Simulation summary

compound; system; theory; remark; result
free-standing (001) slab of antipolar orthorhombic (Pbca) Hf0.5Zr0.5O2 with 6 cation layers; indexing cell 10.0 × 5.2 × 5.1 Å, alternate-plane Hf/Zr order, substitution per face: 2 NH for O per 53 Å²; r2SCAN+rVV10; not checked against measurements; "average bond length d_avg in cation layer 1 from the surface (mean of both sides of the slab) 2.074 Å; average bond length d_avg in cation layer 2 from the surface (mean of both sides of the slab) 2.144 Å; average bond length d_avg in cation layer 3 from the surface (mean of both sides of the slab) 2.141 Å"
unsupported (001) slab of rutile TiO2 (space group P42/mnm) containing 10 cation layers; 2×2 cell, 3 O replaced by 2 N, done 2 times on each face per 84 Å²; r2SCAN+rVV10; not checked against measurements; "layer-averaged bond length for cation layer 1 (layer 1 at the face with the higher vacuum level) 1.880 Å; layer-averaged bond length for cation layer 2 (layer 1 at the face with the higher vacuum level) 1.907 Å; layer-averaged bond length for cation layer 3 (layer 1 at the face with the higher vacuum level) 1.943 Å; layer-averaged bond length for cation layer 4 (layer 1 at the face with the higher vacuum level) 1.946 Å; layer-averaged bond length for cation layer 5 (layer 1 at the face with the higher vacuum level) 1.951 Å; layer-averaged bond length for cation layer 6 (layer 1 at the face with the higher vacuum level) 1.948 Å"